First-principles data

* a-InGaZnO4 at a low density of 4.75 g/cm³, O atom (neighbours Ga at 1.92 Å (which has 4 O), In at 2.16 Å (5 O), In at 2.26 Å (5 O), In at 2.49 Å (5 O); 2.73 Å from the defect) at an O vacancy holding one H (charge +1; as H on metal; the missing O was bonded to 2 In, 1 Ga and 1 Zn; nearest metals Ga at 2.0 Å, In at 2.0 Å, In at 2.5 Å, Zn at 2.8 Å and Zn at 3.5 Å): LAK ΔSCF on r²SCAN geometries (remark: not checked against measurements; a learned potential made the glass; without the cell's charged background, about 0.2 eV higher per unit of positive charge) core-electron binding energy shift ΔCEBE of O 1s from the O mean in the defect-free film 0.78 eV